formula, symmetry, method, refractive index in the long-wavelength limit, electronic part of the relative permittivity (εel), refractive index at 589 nm, long-wavelength birefringence, double refraction for 589 nm light, Abbe number
C₂₄H₂₀N₂O₁₀Pb₂, No. 2, r2SCAN+rVV10 shifted to the HSE06 gap, 1.82, 3.30, 1.86, 0.174, 0.196, 24